* aqueous-phase oxidation of the germanium–hydrogen bond of Ge(GeH3)2(OH)-H, a cluster representing germanium, by peroxyacetic acid, single-step oxidation in 1 M etchant, 3 extra water molecules treated explicitly: ωB97M-V/SMD//B3LYP-D4 (remark: this method missed its lab check) ΔG of the reactant complex vs. separated reactants (25 °C) 13.2 kJ mol⁻¹, Gibbs free energy of the product complex relative to the separated reactants at 25 °C -369.3 kJ mol⁻¹
* wet-etch step in which aqueous OH⁻ and N(CH3)4⁺ together break the Si-O bond of the SiO2 model SiF3-OSiH3, reactants plus 3 explicit H2O, preformed etchant complex conc. 1 M, associative mechanism: PBE0-D3(BJ)/SMD//B3LYP-D4 (remark: this method missed its lab check) ΔG of the reactant complex vs. separated reactants (25 °C) 30.6 kJ mol⁻¹, free-energy difference at 25 °C (first intermediate, an adduct, minus separated reactants) -74.2 kJ mol⁻¹, ΔG_TS2 relative to the free reactants (Si-O bond forming, T = 25 °C) -38.5 kJ mol⁻¹, free energy of intermediate 2 (an adduct) with respect to the isolated reactants at 25 °C -44.6 kJ mol⁻¹, Gibbs free energy of TS3 (2 H transfers) relative to the separated reactants at 25 °C -5.3 kJ mol⁻¹, Gibbs free energy of the third intermediate (adduct) relative to the separated reactants at 25 °C -22.1 kJ mol⁻¹
* splitting of the silicon model compound SiH2(SiH3)-SiH3 at the Si-Si bond by HCl in water, extra explicit H2O: 3, etchant: 1 mol/L, preassociated, pathway: direct, no adduct: r²SCAN-D4/SMD//B3LYP-D4 (remark: this method missed its lab check) ΔG of the reactant complex vs. separated reactants (25 °C) 29.5 kJ mol⁻¹, Gibbs energy of the transition state relative to the separated reactants (Si-Cl forms, Si-Si breaks and H transfer, 25 °C) 133.0 kJ/mol, Gibbs free energy of the product complex relative to the separated reactants at 25 °C -11.0 kJ mol⁻¹
* the aqueous cleavage of the Si-O bond of Si(NHSiH3)2(OH)-OSiH3 (a cluster model of silicon oxynitride) by OH⁻, 3 further explicit waters, etchant at 1 mol/L, associative path: ωB97M-V/SMD//B3LYP-D4 (remark: this method missed its lab check) ΔG of the reactant complex vs. separated reactants (25 °C) -0.8 kJ mol⁻¹, Gibbs free energy of the first transition state (Si-O bond formation) relative to the separated reactants at 25 °C 38.2 kJ mol⁻¹, ΔG(INT) vs. separated reactants (adduct, 25 °C) 1.1 kJ mol⁻¹, Gibbs energy of the Si–O cleavage transition state (TS2) at 25 °C measured from the reactants at infinite separation 33.7 kJ mol⁻¹, Gibbs free energy of the product complex relative to the separated reactants at 25 °C -4.8 kJ mol⁻¹